DFT results

LDA on r2SCAN+rVV10 geometries predicts that an unsupported (001) nanosheet comprising 6 cationic layers of m-Hf<sub>0.5</sub>Zr<sub>0.5</sub>O<sub>2</sub> (P21/c) (Hf and Zr in alternate planes, 2×1 cell, bare, doped with 1 La for Hf and 1 interstitial H per 53 Å² cell, dopants in the middle layers) (remark: not checked against measurements; its sign can depend on which middle layer the dopants took) has a dopant-induced change in the vacuum energy difference across the slab (surface with higher E<sub>vac</sub> before doping minus the opposite surface) of -0.22 eV.